DFT results

Calculations on the neutral Sb self-interstitial in AlGaInSb3 (Cm) (36 atoms per supercell) with DFT-LDA yield a theoretical E_gap (HOMO-LUMO) of 0.000 eV.

Calculations on AlMg5Sr3Sb6 (C2/m) (close dopant pair) with HSE06 hybrid DFT yield a theoretical E_gap (HOMO-LUMO) of 0.000 eV and a maximum atom-resolved spin moment of 0.000 Bohr magnetons.

With PBE+D3(BJ), we obtain for Cs on the Ba site in barium hexaboride (BaB6) (Pm-3m) (1 out of 4) a theoretical E_gap (HOMO-LUMO) of 0.000 eV.

Calculations on Be substituting for Al (site 4 of 5) in Ga3Al5As4Sb4 (P3m1) (6.67% Be) with PBE+D3(BJ) yield a theoretical E_gap (HOMO-LUMO) of 0.000 eV.

With GGA-PBEsol, we obtain for a neutral vacant C site (next to 1 Si) in SnSiC2 (P3m1) (32 atoms per supercell) a theoretical E_gap (HOMO-LUMO) of 0.000 eV.

With PBE+D3(BJ), we obtain for AgCuGa2Se4 (I-4) a theoretical E_gap (HOMO-LUMO) of 0.000 eV.

Calculations on Br on the S site in BaSeS (Cc) (1 out of 8) with optB88-vdW yield a theoretical E_gap (HOMO-LUMO) of 0.000 eV.

Calculations on Sn3Ge3Si4 (Imm2) with GGA-PBE yield a theoretical E_gap (HOMO-LUMO) of 0.000 eV.

With GGA-PBEsol, we obtain for Mg substituting for Si (site 2 of 3) in SiSn (Imm2) (1 in 15) (remark: doubtful: it relaxed to a cell whose proportions differ from the given one's by over 8%) a theoretical E_gap (HOMO-LUMO) of 0.000 eV.

With GGA-PBEsol, we obtain for silver oxide (Ag2O) (P42/nnm) (-0.8% biaxial strain in the (001) plane) a theoretical E_gap (HOMO-LUMO) of 0.000 eV.

With GGA-PBEsol, we obtain for P substituting for Si (next to 3 C and 1 Si) in Si3Ge2C3 (Cmm2) (16.7% P) a theoretical E_gap (HOMO-LUMO) of 0.000 eV.

Calculations on the neutral H interstitial in alpha-strontium disilicide (24 atoms per supercell) with GGA-PBEsol yield a theoretical E_gap (HOMO-LUMO) of 0.000 eV.

Calculations on C on the N site (4-fold site) in AlB2N3 (Imm2) (1 out of 15) with PBE0@PBE yield a theoretical E_gap (HOMO-LUMO) of 2.514 eV, a net spin magnetization integrated over the cell of 1 Bohr magnetons and a maximum atom-resolved spin moment of 0.204 Bohr magnetons.

Calculations on In on the Sn site in lead tin fluoride (PbSnF4) (C2221) (1 out of 4) with HSE06 hybrid DFT yield a theoretical E_gap (HOMO-LUMO) of 1.578 eV and a maximum atom-resolved spin moment of 0.479 Bohr magnetons.

With WC, we obtain for C substituting for N in TaNb2N3 (R32) (under -1% of biaxial strain in the (0001) plane, 1 in 12) a theoretical E_gap (HOMO-LUMO) of 0.000 eV.

With PBE+D3(BJ), we obtain for Ge on the Ga site (next to 1 Ga and 3 Se) in Ga3InTe2Se2 (P3m1) (1 out of 12) (remark: doubtful: the moment doesn't fit the electron count, so bands are partly filled on this k-mesh) a theoretical E_gap (HOMO-LUMO) of 0.000 eV.

Calculations on the neutral S self-interstitial in Sn2Pb3S5 (C2/m) (30 atoms per supercell) with GGA-PBEsol yield a theoretical E_gap (HOMO-LUMO) of 0.173 eV.

With PBE+D3(BJ), we obtain for Sb substituting for Sn (site 3 of 3) in HfSn3S8 (Cm) (1 in 6) (remark: doubtful: it relaxed to a cell whose proportions differ from the given one's by over 8%) a theoretical E_gap (HOMO-LUMO) of 0.000 eV.

Calculations on SnTiZr2S8 (C2/m) with DFT-LDA yield a theoretical E_gap (HOMO-LUMO) of 0.000 eV.

With GGA-PBEsol, we obtain for In3As2Sb (P3m1) a theoretical E_gap (HOMO-LUMO) of 0.000 eV.

With GGA-PBE, we obtain for a neutral vacant Ru site (site 2 of 2) in Ru4Ge3C (R3) (32 atoms per supercell) a theoretical E_gap (HOMO-LUMO) of 0.000 eV.

Calculations on a neutral Se antisite on the Te site (6-fold site) in Sb4Se3Te3 (P-1) (30 atoms per supercell) with TPSS yield a theoretical E_gap (HOMO-LUMO) of 0.000 eV.

With MS2, we obtain for HgCd5S3Te3 (P3m1) a theoretical E_gap (HOMO-LUMO) of 0.000 eV.

Calculations on Zn substituting for Hg (site 4 of 4) in CdHg4Se4Te (Imm2) (1 in 12) with GGA-PBE yield a theoretical E_gap (HOMO-LUMO) of 0.000 eV.